DFT results

silicon-I, Sn–vacancy defect pair ($\mathrm{Sn_{Si}}$–$\mathrm{V_{Si}}$), charge +1, spin 1/2, about C2h symmetry, nucleus: Si with 3 Si at 2.34 to 2.39 Å and 1 Sn at 2.89 Å, 3.86 Å from the atom with the most spin, mean of 4 alike by hybrid DFT (HSE06) (remark: sensitive to the k-mesh) => ∫(ρ↑ − ρ↓) dV over the atom's Voronoi cell 0.053 electrons, s-projected spin magnetization within the atom's PAW sphere 0.004 electrons, net p-electron spin within the atom's projector augmented-wave sphere 0.019 electrons
monoclinic hafnium oxide, Co at the Hf position ($\mathrm{Co_{Hf}}$), charge +1, spin 1, about C1 symmetry, nucleus: Hf with 7 O at 2.03 to 2.24 Å, 3.11 Å from the atom with the most spin by DD-PBE0 on HSE06 geometries (remark: a lower, rearranged state exists; the ground state is unsure) => ∫(ρ↑ − ρ↓) dV over the atom's Voronoi cell 0.001 electrons
4H-silicon carbide, Cl–H defect pair ($\mathrm{Cl_{C}}$–$\mathrm{H_{i}}$), 4H polytype, charge -1, spin 1/2, on the hexagonal site of C, about C1 symmetry, nucleus: Si with 4 C at 1.88 to 1.89 Å, 2.65 Å from the atom with the most spin by hybrid DFT (HSE06) => ∫(ρ↑ − ρ↓) dV over the atom's Voronoi cell 0.057 electrons, s-projected spin magnetization within the atom's PAW sphere 0.003 electrons, net p-electron spin within the atom's projector augmented-wave sphere 0.002 electrons, integrated d spin density inside the atomic PAW sphere 0.014 electrons
β-silicon nitride [P6$_{3}$/m], Ta interstitial ($\mathrm{Ta_{i}}$), charge -2, spin 1/2, about C1 symmetry, nucleus: Si with 4 N at 1.73 to 1.76 Å, 3.51 Å from the atom with the most spin by hybrid DFT (HSE06) (remark: a lower, rearranged state exists) => ∫(ρ↑ − ρ↓) dV over the atom's Voronoi cell 0.006 electrons, s-projected spin magnetization within the atom's PAW sphere 0.001 electrons, integrated d spin density inside the atomic PAW sphere 0.001 electrons